{"compound": "amorphous phase of In-Ga-Zn-O with 3:2:1 cation stoichiometry", "system": "O atom (bonded to 2 In and 2 Zn; 3.90 Å from the defect) at interstitial H (charge +1; as a hydroxyl; nearest metals Ga at 2.4 Å, Zn at 2.7 Å, In at 2.7 Å, Ga at 2.8 Å and In at 3.2 Å)", "method": "LAK on r²SCAN geometries", "remark": "such values missed their lab check; a learned potential made the glass", "¹⁷O quadrupolar coupling constant C_Q [MHz]": -1.47}